Calculated properties

[PBE0-D3(BJ)//ωB97X-D3(BJ)] gas-phase electron-impact dissociative ionization TeCl(NiPr₂) + e⁻ → Cl⁺ + Te(NiPr₂) + 2e⁻ (remark: not checked against measurements): 0 K thermochemical threshold energy = 15.72 eV
[ωB97M-V//ωB97X-D3(BJ)] gas-phase dissociative ionization e⁻ + PMe2(SiMe3) → PMe2 + SiMe3⁺ + 2 e⁻ (remark: not checked against measurements): 0 K thermochemical threshold energy = 9.18 eV